Calculated properties

Q: What does DFT (PBE) give for YLuO₃ (P3m1) (with the lattice vectors of LaLuO₃)?
A: The calculated smallest direct gap is 3.724 eV.